DFT results

Within DFT (PBEsol), KInS2 in Pna21 (+2% biaxial strain in the (100) plane, other dimensions held) is found to have a total energy per atom referenced to zero strain of 4.806 meV per atom and a direction-averaged in-plane stress σip (positive for tension) of 1.373 GPa. Within r2SCAN meta-GGA, CMg₂ in Fm3̄m, #225 (+1% uniaxial strain along [111]) is found to have a total energy per atom referenced to zero strain of 0.611 meV per atom and a uniaxial stress (tension positive) of 1.478 GPa. BaCa5O6 in C2/m (+1.5% biaxial strain in the (001) plane) was studied in r2SCAN meta-GGA, where its total energy per atom referenced to zero strain equals 4.072 meV per atom and its direction-averaged in-plane stress σip (positive for tension) equals 3.055 GPa. PtO2 in Pa-3 (+2.4% biaxial strain in the (111) plane) was studied in DFT (PBEsol), where its total energy per atom referenced to zero strain equals 15.63 meV per atom and its direction-averaged in-plane stress σip (positive for tension) equals 10.62 GPa. Within DFT (PBEsol), AlIn₃N₅Sc in Imm2, #44 (+2% biaxial strain in the (001) plane) is found to have a total energy per atom referenced to zero strain of 4.343 meV per atom and a direction-averaged in-plane stress σip (positive for tension) of 2.401 GPa. Hg₂MgTe₄Zn in I4̄2m, #121 (+3% biaxial strain in the (001) plane) was studied in DFT (PBEsol), where its total energy per atom referenced to zero strain equals 7.355 meV per atom and its direction-averaged in-plane stress σip (positive for tension) equals 1.192 GPa. Within PET-MAD-S 1.6 (machine-learned potential), HfRh₆Ti in P4/mmm, #123 (+2.4% biaxial strain in the (001) plane) is found to have a total energy per atom referenced to zero strain of 15.36 meV per atom and a direction-averaged in-plane stress σip (positive for tension) of 6.762 GPa. AlNbW₆ in P4/mmm, #123 (+2.4% biaxial strain in the (001) plane, other dimensions held) was studied in CHGNet 0.3.0 (machine-learned potential), where its total energy per atom referenced to zero strain equals 29.84 meV per atom and its direction-averaged in-plane stress σip (positive for tension) equals 11.52 GPa. Within MACE-MPA-0+D3(BJ) (machine-learned potential), Au₂CaGeS₂Se₂ in C2, #5 (-1.2% biaxial strain in the (100) plane) is found to have a total energy per atom referenced to zero strain of 0.726 meV per atom and a direction-averaged in-plane stress σip (positive for tension) of -0.423 GPa. Within PET-MAD-S 1.6 (machine-learned potential), SnTi₂ in P6₃/mmc, #194 (+2.4% shear strain between [1-100] and [0001]) is found to have a total energy per atom referenced to zero strain of 1.820 meV per atom and a shear stress τ of 1.313 GPa. ScCo2C in P6222 (+2.4% uniaxial strain along [1-100], other dimensions held) was studied in SevenNet-0 (machine-learned potential), where its total energy per atom referenced to zero strain equals 3.678 meV per atom and its uniaxial stress (tension positive) equals 4.226 GPa. Ge₃N₄O₂Si in P1, #1 (+1.5% biaxial strain in the (001) plane) was studied in SevenNet-0 (machine-learned potential), where its total energy per atom referenced to zero strain equals 3.725 meV per atom and its direction-averaged in-plane stress σip (positive for tension) equals 2.894 GPa. Within LAK, Ag₂GeSTe₂ in Cmc2₁, #36 (+1.6% uniaxial strain along [100]) is found to have a total energy per atom referenced to zero strain of 0.665 meV per atom and a uniaxial stress (tension positive) of 0.445 GPa. COSe in R3m, #160 (+3% biaxial strain in the (10-10) plane) was studied in DFT-LDA, where its total energy per atom referenced to zero strain equals 2.657 meV per atom and its direction-averaged in-plane stress σip (positive for tension) equals 0.766 GPa. MnPt₃ in P4/mmm, #123 (+2.4% biaxial strain in the (001) plane, other dimensions held) was studied in SevenNet-0 (machine-learned potential), where its total energy per atom referenced to zero strain equals 16.95 meV per atom and its direction-averaged in-plane stress σip (positive for tension) equals 6.694 GPa. Within r2SCAN meta-GGA, CuMgRbTe₂ in I4̄m2, #119 (+3% uniaxial strain along [110]) is found to have a total energy per atom referenced to zero strain of 2.025 meV per atom and a uniaxial stress (tension positive) of 0.736 GPa. CoIrMnSn in F4̄3m, #216 (+2% uniaxial strain along [110], other dimensions held) was studied in CHGNet 0.3.0 (machine-learned potential), where its total energy per atom referenced to zero strain equals 3.143 meV per atom and its uniaxial stress (tension positive) equals 3.149 GPa. CuPd₅ in Cmmm, #65 (+0.75% biaxial strain in the (001) plane) was studied in PET-OMAD-S (machine-learned potential), where its total energy per atom referenced to zero strain equals 0.542 meV per atom and its direction-averaged in-plane stress σip (positive for tension) equals 0.817 GPa. S₂Se₂Sn₇Te₃ in C2/m, #12 (+3% uniaxial strain along [100]) was studied in MS-B86bl, where its total energy per atom referenced to zero strain equals 4.982 meV per atom and its uniaxial stress (tension positive) equals 1.690 GPa. Within PET-MAD-S 1.6+D3(BJ) (machine-learned potential), Al₇As₆GaP₂ in Pm, #6 (+2% biaxial strain in the (100) plane, other dimensions held) is found to have a total energy per atom referenced to zero strain of 9.071 meV per atom and a direction-averaged in-plane stress σip (positive for tension) of 3.168 GPa. Within SevenNet-0 (machine-learned potential), Pb2CdS3 in I4/mmm (+1% biaxial strain in the (110) plane) is found to have a total energy per atom referenced to zero strain of 1.395 meV per atom and a direction-averaged in-plane stress σip (positive for tension) of 0.841 GPa. Within PET-OMat-S (machine-learned potential), Ca2Ti2As2OCl2 in I4/mmm (-0.75% biaxial strain in the (001) plane) is found to have a total energy per atom referenced to zero strain of 1.322 meV per atom and a direction-averaged in-plane stress σip (positive for tension) of -1.475 GPa. TiNbMo14 in Cmmm (-1.5% uniaxial strain along [001]) was studied in r2SCAN meta-GGA (remark: doubtful), where its total energy per atom referenced to zero strain equals 3.398 meV per atom. Mn₃Pt in P4̄m2, #115 (-1.6% uniaxial strain along [100]) was studied in SevenNet-0 (machine-learned potential) (remark: doubtful), where its total energy per atom referenced to zero strain equals 0.621 meV per atom and its uniaxial stress (tension positive) equals -1.299 GPa.